Q: What does PBEsol give for rhombohedral Ga4Al3Sb7 in R3m (remark: without LO-TO splitting)?
A: The highest Γ-point phonon frequency is 325 1/cm.

Q: What does PBEsol give for monoclinic EuCu2Sn2 in C2/m (remark: without LO-TO splitting)?
A: The highest Γ-point phonon frequency is 218 1/cm.